Computed values

1. Zn-doped tetragonal (P42/nmc) ZrO₂ with Zn on 9.38% of cation sites and compensating vacancies on 4.69% of O sites, fully relaxed, single Zr₂₉Zn₃O₆₁ SQS: HSE06 hybrid DFT (remark: the same calculation in r2SCAN+rVV10 missed its lab check; the tetragonal cell is distorted, and is tetragonal only on average) one third of the trace of the static dielectric tensor at fixed strain 27.6, lowest principal low-frequency permittivity at constant strain, electronic plus ionic 24.5, intermediate principal static dielectric constant (strain-clamped) 27.7, largest principal low-frequency dielectric constant, clamped (fixed strain) 30.6
2. (Al, Ta) co-doped monoclinic HfO₂ (P21/c) with 6.25% Al and 6.25% Ta on the cation sites, fully relaxed, single Hf₂₈Al₂Ta₂O₆₄ SQS: DFT (PBEsol) one third of the trace of the static dielectric tensor at fixed strain 18.8, lowest principal low-frequency permittivity at constant strain, electronic plus ionic 15.6, intermediate principal static dielectric constant (strain-clamped) 19.6, largest principal low-frequency dielectric constant, clamped (fixed strain) 21.4
3. Fe-doped monoclinic HfO₂ (P21/c) with Fe on 6.25% of cation sites and charge-compensating vacancies on 1.56% of O sites, fully relaxed, single Hf₃₀Fe₂O₆₃ SQS: r2SCAN meta-GGA one third of the trace of the static dielectric tensor at fixed strain 18.0, lowest principal low-frequency permittivity at constant strain, electronic plus ionic 15.4, intermediate principal static dielectric constant (strain-clamped) 18.7, largest principal low-frequency dielectric constant, clamped (fixed strain) 20.0
4. perovskite-type SrZrO₃ in which calcium replaces 4 of the strontium atoms in 8 formula units, one quasi-random cell, stress-free, space group Pm, pseudocubic axes a ≤ b ≤ c, single domain at 0 K and fixed strain: DFT (PBEsol) (remark: the same calculation in r2SCAN+rVV10 missed its lab check; the perovskite cell's tilts and polarity may come from its cation order; the cell is polar, so this may be a frozen ferroelectric's response) orientationally averaged static dielectric constant 39.3, static dielectric tensor component ε_aa 49.4, b-axis static k value 37.1, static permittivity ε_c 31.3
5. perovskite-type SrTiO₃ in which silicon replaces 1 of the titanium atoms in 8 formula units, R3̄, relaxed at zero stress, pseudocubic axes a ≤ b ≤ c, monodomain, mechanically clamped response at 0 K: DFT (PBEsol) (remark: the same calculation in r2SCAN+rVV10 missed its lab check; a very soft mode makes the permittivity uncertain along one axis; functionals disagree over twofold along one direction; omits the quantum motion that keeps real SrTiO3 non-polar) orientationally averaged static dielectric constant 670, static dielectric tensor component ε_aa 670, b-axis static k value 670, static permittivity ε_c 670
6. Sc-doped monoclinic ZrO₂ (P21/c) with Sc on 6.25% of cation sites and charge-compensating vacancies on 1.56% of O sites, lattice-matched to the polar phase's (111) plane under -1% biaxial strain, own minimum-energy orientation, cation disorder from a single Zr₃₀Sc₂O₆₃ SQS: r²SCAN+rVV10 (remark: not checked against measurements; the monoclinic phase is strongly distorted) one third of the trace of the static dielectric tensor at fixed strain 25.4, clamped static ε_⊥, with the long axis at approx. 55° and the twofold axis at approx. 55° to the film normal and the normal within its acute angle 23.0, average ion-clamped dielectric constant ε_∞ 4.84, lowest principal low-frequency permittivity at constant strain, electronic plus ionic 17.5, intermediate principal static dielectric constant (strain-clamped) 24.0, largest principal low-frequency dielectric constant, clamped (fixed strain) 34.9
7. rutile TiO2 with 2 P for Ti and 2 N for O in 8 formula units, lowest arrangement found, stress-free, space group C2, the ideal rutile cell's axes a ≤ b, single domain at 0 K and fixed strain: DFT (PBEsol) (remark: the same calculation in r2SCAN+rVV10 missed its lab check; the rutile cell is partly reconstructed; undoped rutile TiO2 comes out much too soft) orientationally averaged static dielectric constant 27.6, static dielectric tensor component ε_aa 17.8, b-axis static k value 17.8, static permittivity ε_c 47.2
8. Nd-doped tetragonal (P42/nmc) Hf₀.₅Zr₀.₅O₂ with Nd on 12.5% of cation sites and compensating vacancies on 3.12% of O sites, fully relaxed, single Hf₁₄Zr₁₄Nd₄O₆₂ SQS: r2SCAN meta-GGA (remark: the same calculation in r2SCAN+rVV10 missed its lab check; the tetragonal cell is distorted, and is tetragonal only on average) one third of the trace of the static dielectric tensor at fixed strain 45.8, lowest principal low-frequency permittivity at constant strain, electronic plus ionic 26.0, intermediate principal static dielectric constant (strain-clamped) 44.2, largest principal low-frequency dielectric constant, clamped (fixed strain) 67.2